Q: What does HSE06 give for Au$_{3}$In$_{2}$Ni$_{2}$Pd$_{2}$ (P$\bar{1}$) (P-1 order with 43% unlike pairs)?
A: The electronic density of states near the Fermi level (within about 0.4 eV) is 0.288 states/eV per atom.

Q: What does PBEsol give for AgAl$_{5}$BaNi (C2/m) (+0.75% uniaxial strain along [010])?
A: The electronic density of states near the Fermi level (within about 0.4 eV) is 0.324 states/eV per atom, the energy difference ΔE with respect to the unstrained lattice is 0.346 meV per atom and the uniaxial normal stress (compression negative) is 0.824 GPa.

Q: What does HSE06+D3(BJ) give for ZnHg3P8 (C2/m) (-0.75% biaxial strain in the (100) plane)?
A: The electronic density of states near the Fermi level (within about 0.4 eV) is 0.139 states/eV per atom.

Task: estimate the AM05 result for NiV$_{5}$ (P6$_{3}$/mmc) (+1.8% shear strain between [1-100] and [0001]).
Answer: electronic density of states near the Fermi level (within about 0.4 eV) 1.196 states/eV per atom

Q: What does MS-PBEl give for weberite-type Ag$_{2}$O$_{7}$Te$_{2}$ (remark: doubtful: the average over energy may be far from the value at the Fermi level itself, and can even change the other way)?
A: The electronic density of states near the Fermi level (within about 0.4 eV) is 0.320 states/eV per atom.

Q: What does PBEsol give for Cu5Co7 (P3m1)?
A: The electronic density of states near the Fermi level (within about 0.4 eV) is 0.872 states/eV per atom, the degree of spin polarisation around E$_{F}$ is -49.43 % and the maximum site-projected spin moment is 1.563 Bohr magnetons.

Task: estimate the PBEsol result for FeNb$_{2}$O$_{9}$Pb$_{3}$ (P$\bar{3}$m1) (on the lattice of Ba3FeNb2O9).
Answer: electronic density of states near the Fermi level (within about 0.4 eV) 0.209 states/eV per atom, degree of spin polarisation around E$_{F}$ -89.54 % and maximum site-projected spin moment 3.616 Bohr magnetons

Task: estimate the PBEsol result for FeMnNbSc (P$\bar{4}$3m).
Answer: electronic density of states near the Fermi level (within about 0.4 eV) 0.994 states/eV per atom, degree of spin polarisation around E$_{F}$ -17.93 %, maximum site-projected spin moment 0.271 Bohr magnetons and energy per atom referenced to the F$\bar{4}$3m atomic arrangement -19.59 meV per atom

Q: What does AM05 give for Co$_{2}$Sc$_{3}$Zn (P4/mmm) (spins ferromagnetic)?
A: The electronic density of states near the Fermi level (within about 0.4 eV) is 0.631 states/eV per atom, the degree of spin polarisation around E$_{F}$ is 3.28 % and the maximum site-projected spin moment is 0.257 Bohr magnetons.

Task: estimate the LDA result for Cs$_{2}$F$_{6}$Fe (P$\bar{3}$m1) (spins ferromagnetic).
Answer: electronic density of states near the Fermi level (within about 0.4 eV) 0.524 states/eV per atom, degree of spin polarisation around E$_{F}$ -77.65 % and maximum site-projected spin moment 1.752 Bohr magnetons

Task: estimate the HSE06 result for plutonium dodecaboride (Fm$\bar{3}$m) (+3% uniaxial strain along [001]).
Answer: electronic density of states near the Fermi level (within about 0.4 eV) 0.106 states/eV per atom, degree of spin polarisation around E$_{F}$ 16.27 % and maximum site-projected spin moment 4.305 Bohr magnetons

Task: estimate the PBEsol result for ZrTiSi2 (Pmm2) (at 3 GPa).
Answer: electronic density of states near the Fermi level (within about 0.4 eV) 0.553 states/eV per atom

Task: estimate the PBEsol result for Cr$_{3}$N$_{4}$Nb$_{4}$W (Amm2) (+1% uniaxial strain along [100], other dimensions held).
Answer: electronic density of states near the Fermi level (within about 0.4 eV) 0.385 states/eV per atom, energy difference ΔE with respect to the unstrained lattice 2.007 meV per atom and uniaxial normal stress (compression negative) 5.597 GPa

Task: estimate the OFR2 result for Mo$_{6}$Ti$_{7}$ (R$\bar{3}$m) (+0.75% biaxial strain in the (0001) plane).
Answer: electronic density of states near the Fermi level (within about 0.4 eV) 1.123 states/eV per atom

Q: What does r2SCAN give for AlAu$_{8}$Zn$_{2}$ (C2/m) (-3% biaxial strain in the (100) plane, other dimensions held)?
A: The electronic density of states near the Fermi level (within about 0.4 eV) is 0.250 states/eV per atom and the average in-plane normal stress (+ tensile, − compressive) is -10.64 GPa.

Q: What does r2SCAN give for Ba$_{2}$CaO$_{9}$ScTi$_{2}$ (P$\bar{3}$m1)?
A: The electronic density of states near the Fermi level (within about 0.4 eV) is 0.480 states/eV per atom.